Computed values

formula  symmetry  theory  result
Sr7H12At2  P-6  r²SCAN shifted to the HSE06 gap+SOC  long-wavelength index of refraction 2.04; high-frequency dielectric constant 4.17; 589 nm refractive index 2.13; optical anisotropy Δn in the long-wavelength limit 0.021; double refraction for 589 nm light 0.032; Abbe number 17
SrAg2O4  I41/a  HSE  calculated smallest direct gap 2.58 eV; calculated E_g^SOC 2.47 eV
hexagonal NiSbY  P6_3mc  r²SCAN  electronic density of states N(E_F) with SO coupling 0.09 per eV per atom
Ag4GeO5  I4  HSE  calculated smallest direct gap 0.70 eV; calculated E_g^SOC 0.51 eV; calculated minimum vertical band gap in the presence of SOC 0.64 eV
triclinic C6H16N2O7P2Zn  P-1  r²SCAN+rVV10 shifted to the HSE06 gap  RI at 589 nm (vibration direction 31° from b) 1.62; index of refraction at 589 nm for light polarized 48° from the c-axis 1.63; refractive index at 589 nm for light polarized at 35° to a 1.64
rhombohedral Br8CdCs3Rb3  R-3m  r²SCAN+rVV10  ab-plane effective electron mass 0.53 mₑ; electron effective mass along [001] 0.54 mₑ
monoclinic F4SrZn  P2_1/c  r²SCAN  ratio of bulk modulus to shear modulus 2.66; longitudinal wave velocity 5.13 km s⁻¹; shear wave velocity 2.57 km s⁻¹; Debye velocity 2.88 km s⁻¹; T_Debye 358 K; minimum lattice thermal conductivity 1.0 W/m·K
tetragonal Ca2Sn9Y  P4/mmm  r²SCAN  electronic density of states N(E_F) with SO coupling 0.39 per eV per atom